At the r2SCAN ΔSCF on r2SCAN+rVV10 geometries level, an Al atom (bonded to 2 H and N, and to O of the surface) of intact adsorbed AlH3(NMe3) on 0.25 ML O(hcp)/Ru(0001)-(2×2) (adsorption density 0.99 nm⁻²) (remark: not checked against measurements; at best metastable, as a reacted form is lower) shows a core-level Al 2p3/2 binding-energy shift (relative to Al bonded to 3 H and N in gaseous AlH3(NMe3), after adding the adsorbate-free surface's work function) of -0.34 eV, an initial-state part of the Al 2p3/2 shift (relative to Al bonded to 3 H and N in gaseous AlH3(NMe3), after adding the adsorbate-free surface's work function) of 1.97 eV and a final-state (screening) part of the Al 2p3/2 shift (relative to Al bonded to 3 H and N in gaseous AlH3(NMe3), after adding the adsorbate-free surface's work function) of -2.31 eV.